Simulation summary

DFT-HSE06 run on In2GeSe in I-42d finished: calculated minimum direct band gap = 0.42 eV
HSE06+D3 run on ScGaS3 in Cmc21 finished: calculated minimum direct band gap = 2.55 eV, mass density = 3.49 g/cm^3, E_compound − E_competing phases = 112 meV/atom